the study of doping limits (r2SCAN, against HSE06's band edges) run on CaPbO3 (Pnma) finished: n-type Fermi-level pinning position below the conduction band edge = -0.65 eV
the study of doping limits (r2SCAN+rVV10, against HSE06's band edges) run on AuInSe2 (I-42m) finished: n-type Fermi-level pinning position below the conduction band edge = 0.66 eV
the study of doping limits (r2SCAN+rVV10, against HSE06's band edges) run on rhombohedral ordered Hg0.2Cd0.8Te (R3m) finished: n-type Fermi-level pinning position below the conduction band edge = -0.148 eV, lowest Fermi level attainable by p-type doping, referenced to the VBM = -0.22 eV
the study of doping limits (r2SCAN, against HSE06's band edges) run on Mg2CdZnS4 (I-42m) finished: n-type Fermi-level pinning position below the conduction band edge = -0.16 eV, lowest Fermi level attainable by p-type doping, referenced to the VBM = 0.27 eV